First-principles data

monoclinic AgCd2GaSe4 [Cm, No. 8], (010) facet, 10.4 Å thin film
functional: r²SCAN
surface energy: 0.26 J m-2

tetragonal Ga2SnBi2 [I4/mmm, No. 139]
functional: HSE
remark: doubtful: it includes the strain energy of another functional's geometry
E_f: 0.16 eV atom⁻¹

beta-LaYbS3, Sr replacing La (SrLa), 1/6 substitution
functional: HSE
remark: doubtful: it includes the strain energy of another functional's geometry
substitution energy: 2.87 eV

monoclinic Ag6Al [C2/m, No. 12], (001) facet, 12.6 Å thin film
functional: r2SCAN+D3(BJ)-ATM
average DOS within approximately ±0.2 eV of the Fermi level: 0.261 states/eV per atom

triclinic CdHg5Te6 [P1, No. 1], neutral Te vacancy (VTe) (site 1 of 6), 24 atoms/cell
functional: r²SCAN
average outward movement of the atoms coordinating the defect site: -0.444 Å
maximum atomic displacement in the host lattice: 3.476 Å

cubic V6RhGa [Pm-3, No. 200], neutral Rh vacancy (Vac_Rh), 32 atoms/cell
functional: SCAN+rVV10
average DOS within approximately ±0.4 eV of the Fermi level: 1.085 states/eV per atom

monoclinic LuSbI6 [C2, No. 5], free-standing 2D crystal, 3-layer
functional: rVV10
calculated Eg: 2.33 eV

NiAuZn6 [P4/mmm], neutral Zn vacancy (next to 4 Ni and 8 Zn), 32-atom cell, from the pure elements
functional: HSE
remark: doubtful: it includes the strain energy of another functional's geometry
formation energy: 0.45 eV

tetragonal MgIn2Se4 [I-42m, No. 121], (101) facet, 10.3 Å thin film
functional: HSE12
calculated Eg: 2.37 eV

orthorhombic Sr2Cu [Pnma, No. 62]
functional: r²SCAN
average DOS within approximately ±0.4 eV of the Fermi level: 0.819 states/eV per atom

SrCa3Sn4O12 [Pm], Al substituting for Sn (site 2 of 2), 1 in 8
functional: PET-OMat-S (machine-learned potential)
substitution energy: -1.63 eV

orthorhombic Sr2Au2Bi [Cmmm, No. 65], (110) facet, 9.0 Å thin film
functional: r²SCAN
mean nearest-neighbour distance: 2.993 Å
film thickness measured between the outermost atomic centers: 7.278 Å
closest atom–atom distance: 2.718 Å